Calculated properties

With MACE-MPA-0 (machine-learned potential), we obtain for Ir2CuZn (space group P4mm) (-0.75% uniaxial strain along [100]) a lowest optical phonon at the zone centre (negative if imaginary) of 105.2 cm⁻¹.

Calculations on CrB-type NbB (space group Cmcm) with PET-OMat-S (machine-learned potential) yield a lowest optical phonon at the zone centre (negative if imaginary) of 215.9 cm⁻¹.